First-principles data

We ran evGW@r2SCAN on Bi1 Cs1 F6 K2 (R3) and found that its calculated Eg is 8.76 eV.
We ran DFT-PBEsol on Cd1 Hg1 S4 Zn2 (R3m) (uniaxially strained by -3% along [112̄0]) and found that its calculated minimum direct band gap is 0.504 eV.